According to r²SCAN+rVV10, the (10-10) surface of KGeAs (P63mc) has a surface energy of 0.60 J/m2.
At the r²SCAN level, a (20-1) slab of Al1 Hf1 In1 Si4 Y3 (#6) shows a surface energy of 1.03 J/m2.
According to r²SCAN+rVV10, a (10-1) slab of Po1 Se3 (#11) has a surface energy of 0.18 J/m2.
According to r²SCAN+rVV10, a (100) slab of Br3 Cs1 Tl1 (#225) has a surface energy of 0.20 J/m2.
According to r²SCAN, the (10-10) surface of Sc4ZrP5 (P63/mmc) has a surface energy of 2.02 J/m2.
According to r²SCAN, the (11-20) surface of TaNbN2 (P-6) has a surface energy of 2.89 J/m2.
According to r²SCAN+rVV10, a (211) slab of lead polonide (#225) has a surface energy of 0.45 J/m2.
According to r²SCAN, a (114) slab of Ir1 Rh3 Sc4 (#139) has a surface energy of 1.88 J/m2.
At the r²SCAN+rVV10 level, the (11-20) surface of CdTiSnS4Cl2 (P3m1) shows a surface energy of 0.59 J/m2.
At the r²SCAN level, a (011) slab of Al10 F36 Mg1 Ni1 Tl2 (#2) shows a surface energy of 0.87 J/m2.
According to r²SCAN+rVV10, the (101) surface of Cs2Cu2In2Te5 (I-4) has a surface energy of 0.33 J/m2.
At the r²SCAN level, the (10-10) surface of TiMo2 (P-3m1) shows a surface energy of 2.87 J/m2.
According to r²SCAN, a (100) slab of Cs2 Ge3 Hf2 O16 Ta2 (#35) has a surface energy of 0.81 J/m2.
At the r²SCAN+rVV10 level, a (100) slab of beryllium iodide (#72) shows a surface energy of 0.12 J/m2.
At the r²SCAN level, a (10-12) slab of Ga2 O6 Rh1 Sc1 (#164) shows a surface energy of 1.46 J/m2.
At the r²SCAN level, a (111) slab of Al2 Ni1 (#225) (without spin polarization) shows a surface energy of 1.53 J/m2.
At the r²SCAN+rVV10 level, a (21-30) slab of In7 N8 Y1 (#156) shows a surface energy of 1.65 J/m2.
According to r²SCAN, a (20-21) slab of Al1 O6 Te1 Y1 (#149) (remark: may be polar) has a surface energy of 1.61 J/m2.
At the r²SCAN+rVV10 level, a (101) slab of nitryl fluoride (#41) shows a surface energy of 0.05 J/m2.
At the r²SCAN level, a (105) slab of As2 K1 La2 O5 Ru2 Sc2 (#139) shows a surface energy of 1.21 J/m2.
According to r²SCAN, a (121) slab of Ag2 Be1 S4 Si1 (#82) has a surface energy of 0.54 J/m2.
According to r²SCAN+rVV10, a (130) slab of Al1 Bi2 Cs3 (#71) has a surface energy of 0.19 J/m2.
According to r²SCAN+rVV10, the (100) surface of Ag2HgSnTe2Se2 (C2) has a surface energy of 0.30 J/m2.
At the r²SCAN level, a (11-20) slab of Al14 F48 Mg1 Ni1 Tl2 (#160) shows a surface energy of 0.87 J/m2.
According to r²SCAN, a (111) slab of bixbyite indium oxide (#206) has a surface energy of 1.01 J/m2.
At the r²SCAN+rVV10 level, a (11-20) slab of As1 Bi1 S1 Te2 (#160) shows a surface energy of 0.42 J/m2.
At the r²SCAN level, the (110) surface of LiMg2AlS4 (I-4) shows a surface energy of 0.81 J/m2.
According to r²SCAN+rVV10, a (0001) slab of lithium metavanadate (#148) has a surface energy of 0.58 J/m2.
According to r²SCAN, a (20-3) slab of Hf1 N4 Zr2 (#12) has a surface energy of 1.63 J/m2.
At the r²SCAN level, a (210) slab of Co8 Ga3 Mn4 Sc1 (#221) shows a surface energy of 2.00 J/m2.
At the r²SCAN level, a (110) slab of magnesium antimonide (#142) shows a surface energy of 0.50 J/m2.
At the r²SCAN level, a (121) slab of ordered Cd0.375Zn0.625Br2 (#5) shows a surface energy of 0.16 J/m2.